Fe3CoMnNi (P4mm) (+1.6% biaxial strain in the (001) plane) was studied in optB86b-vdW, where its electronic density of states near the Fermi level (within about 0.2 eV) equals 1.381 states/eV per atom, its spin polarisation near the Fermi level equals -23.28 % and its largest local magnetic moment (spin contribution) equals 2.683 μ_B.
Within PBEsol, CoIrAl$_{2}$ (I4/mmm) is found to have an electronic density of states near the Fermi level (within about 0.2 eV) of 0.441 states/eV per atom.